DFT results

According to r²SCAN, tetragonal yttrium nickel borocarbide in #139 has an average imaginary part of the interband relative permittivity (800–2500 nm) of 19. According to r²SCAN, TbCuSb2 in P4/nmm has an average imaginary part of the interband relative permittivity (800–2500 nm) of 17. According to r²SCAN, tetragonal Mg2Ru5AlP2 in #127 has an average imaginary part of the interband relative permittivity (800–2500 nm) of 24. According to r²SCAN, orthorhombic VNiRhIr in #47 has an average imaginary part of the interband relative permittivity (800–2500 nm) of 63.